DFT results

Crystal	Symmetry	System	Theory	Remark	Result	experiment
double perovskite strontium aluminum tantalate	-	pressure: 2 GPa	HSE06+BSE	-	EB of the lowest-lying direct exciton 0.723 eV; refractive index at λ = 589 nm from the Bethe–Salpeter equation 2.121	-
Na₂O₄RbSb	I4̄2m	-	HSE06+BSE	-	EB of the lowest-lying direct exciton 1.488 eV; E_opt (first bright exciton) 3.578 eV; refractive index at λ = 589 nm from the Bethe–Salpeter equation 1.846	-
As₂BaO₈Ti	P3̄	-	HSE06+BSE	-	EB of the lowest-lying direct exciton 1.066 eV; E_opt (first bright exciton) 4.138 eV; refractive index at λ = 589 nm from the Bethe–Salpeter equation 2.054	-
AgAsS₄Zn	I4̄	-	HSE06+BSE	-	EB of the lowest-lying direct exciton 0.375 eV; E_opt (first bright exciton) 2.559 eV	-
K2HfTeO6	Fm-3m	-2.4% uniaxial strain along [001]	HSE06+BSE	-	EB of the lowest-lying direct exciton 0.626 eV; refractive index at λ = 589 nm from the Bethe–Salpeter equation 2.013	-
BSe	Fmm2	-	HSE06+BSE	-	EB of the lowest-lying direct exciton 0.321 eV; E_opt (first bright exciton) 3.660 eV; refractive index at λ = 589 nm from the Bethe–Salpeter equation 2.770	-
Sc2SiGeO7	Cm	-	HSE06+BSE	-	EB of the lowest-lying direct exciton 1.095 eV; E_opt (first bright exciton) 5.530 eV; refractive index at λ = 589 nm from the Bethe–Salpeter equation 1.910	-
Ca₂F₆Hg	Immm	(001)-plane biaxial strain: -1.2%	HSE06+BSE	-	EB of the lowest-lying direct exciton 1.691 eV; refractive index at λ = 589 nm from the Bethe–Salpeter equation 1.657	-
titanium orthosilicate	I4̄	(001)-plane biaxial strain: +3%	G0W0+BSE	-	EB of the lowest-lying direct exciton 2.271 eV; E_opt (first bright exciton) 5.700 eV; refractive index at λ = 589 nm from the Bethe–Salpeter equation 1.603	-
zircon-type lanthanum vanadate	-	-	HSE06+BSE	doubtful	EB of the lowest-lying direct exciton 1.072 eV; E_opt (first bright exciton) 3.955 eV; refractive index at λ = 589 nm from the Bethe–Salpeter equation 2.113	-
copper aluminum disulfide	P4₂/m	-	HSE06+BSE	-	EB of the lowest-lying direct exciton 0.638 eV; E_opt (first bright exciton) 3.825 eV; refractive index at λ = 589 nm from the Bethe–Salpeter equation 2.261	CuAlS2 (chalcopyrite, I-42d): refractive index 2.4; CuAlS2 (phase not stated): exciton binding energy 32 meV (single crystal, 10 K, Γ4 exciton series, E parallel to c, excitonic reflectivity)
rock-salt CaO	Fm-3m	+1.6% biaxial strain in the (111) plane, other dimensions held	HSE06+BSE	-	EB of the lowest-lying direct exciton 0.499 eV; E_opt (first bright exciton) 5.108 eV; refractive index at λ = 589 nm from the Bethe–Salpeter equation 2.043	unstrained CaO (Fm-3m): refractive index 1.837 (single crystal, at 589 nm, 298 K)
germanium disulfide	P3₁21	biaxially strained by +1.5% in the (0001) plane, cell otherwise fixed	HSE06+BSE	-	EB of the lowest-lying direct exciton 0.396 eV; E_opt (first bright exciton) 2.637 eV; refractive index at λ = 589 nm from the Bethe–Salpeter equation 2.799	unstrained GeS2 (amorphous): refractive index 2.2 (at 589 nm)
ordered Mg₀.₈₇₅Hg₀.₁₂₅O	Pmmm	-	HSE06+BSE	-	EB of the lowest-lying direct exciton 0.992 eV; refractive index at λ = 589 nm from the Bethe–Salpeter equation 1.937	-
HfMg₂O₄	C2/m	(100)-plane biaxial strain: -0.75%	HSE06+BSE	-	EB of the lowest-lying direct exciton 0.586 eV; E_opt (first bright exciton) 4.986 eV; refractive index at λ = 589 nm from the Bethe–Salpeter equation 1.895	-
carbon disulfide	Cmce	pressure: 6 GPa	HSE06+BSE	-	EB of the lowest-lying direct exciton 0.570 eV; E_opt (first bright exciton) 2.372 eV	-
CuNa₂PS₄	I4̄	-	HSE06+BSE	-	EB of the lowest-lying direct exciton 0.695 eV; E_opt (first bright exciton) 2.857 eV; refractive index at λ = 589 nm from the Bethe–Salpeter equation 2.468	-
Ag₂CaCl₆Ge	R3	-	HSE06+BSE	-	EB of the lowest-lying direct exciton 0.968 eV; E_opt (first bright exciton) 3.586 eV; refractive index at λ = 589 nm from the Bethe–Salpeter equation 2.110	-
polar orthorhombic hafnium oxide	Pca2₁	-	HSE06+BSE	-	EB of the lowest-lying direct exciton 0.575 eV; E_opt (first bright exciton) 5.727 eV; refractive index at λ = 589 nm from the Bethe–Salpeter equation 2.252	HfO2 (phase not stated): refractive index 2.122 (at 589 nm)
zinc metavanadate	Amm2	biaxially strained by +2% in the (001) plane, cell otherwise fixed	HSE06+BSE	-	EB of the lowest-lying direct exciton 1.447 eV; E_opt (first bright exciton) 2.183 eV	-
nitratine (sodium nitrate)	-	-	HSE06+BSE	-	EB of the lowest-lying direct exciton 5.050 eV	-
ordered Hf₀.₇₅Zr₀.₂₅O₂	I4̄2m	-	HSE06+BSE	-	EB of the lowest-lying direct exciton 0.431 eV; E_opt (first bright exciton) 5.774 eV; refractive index at λ = 589 nm from the Bethe–Salpeter equation 2.247	-
BaHfO₈P₂	P3̄m1	biaxially strained by +1.5% in the (0001) plane, cell otherwise fixed	HSE06+BSE	-	EB of the lowest-lying direct exciton 1.050 eV; refractive index at λ = 589 nm from the Bethe–Salpeter equation 1.786	-
scheelite-type calcium molybdate	-	-	G0W0+BSE	-	EB of the lowest-lying direct exciton 1.368 eV; E_opt (first bright exciton) 4.477 eV; refractive index at λ = 589 nm from the Bethe–Salpeter equation 2.046	refractive index 1.97